Computed values

[r2SCAN + SOC + Boltzmann transport] AlLuSi (#63) (remark: the same calculation in r2SCAN missed its lab check): electron-phonon resistivity at 673 K along [100] = 26.1 micro-ohm cm, ρ_ph along the b axis at 673 K = 64.6 micro-ohm cm, electrical resistivity due to phonon scattering at 673 K, current along c = 33.5 micro-ohm cm, phonon-limited electrical resistivity at 673 K, averaged over directions = 35.9 micro-ohm cm